{"formula": "MgZnO2", "sg": "P3m1", "xc": "AFQMC on the volume (with the RPA's size correction and r2SCAN's curve)", "bulk modulus from auxiliary-field quantum Monte Carlo [GPa]": 134, "equilibrium volume V0 from auxiliary-field QMC [Å³ per atom]": 11.90}
{"formula": "zinc-blende GaP", "sg": "F-43m", "xc": "the RPA on the bulk modulus (on r2SCAN's orbitals)", "B_RPA [GPa]": 91.2, "measured": "bulk modulus = 88.7 GPa (zincblende)"}
{"formula": "AsTeBr", "sg": "C2/m", "case": "(40-1) surface", "xc": "r2SCAN+rVV10", "surface energy [J m⁻²]": 0.27}
{"formula": "magnesite (magnesium carbonate)", "xc": "r2SCAN+rVV10", "mass density [g/cc]": 3.05, "energy above the convex hull of competing phases [meV/atom]": -178, "cohesion energy [eV per atom]": 5.87, "measured": "density = 3.009 g/cm³ (calcite type, 298 K, X-ray density), cohesive energy = 2707.7 kJ/mol (298.15 K, atomisation enthalpy at 298 K)"}
{"formula": "TiV2O7", "sg": "Pa-3", "case": "(100) surface", "xc": "r2SCAN", "surface energy [J m⁻²]": 0.39}
{"formula": "TaMnCo4(111) slab", "sg": "F-43m", "xc": "r2SCAN", "surface energy [J m⁻²]": 2.71}
{"formula": "orthorhombic MgGeN2", "sg": "Pna21", "case": "(110) surface", "xc": "r2SCAN", "surface energy [J m⁻²]": 1.92}
{"formula": "NaScS2", "sg": "R-3m", "xc": "HSE06", "computed bandgap energy [eV]": 2.74}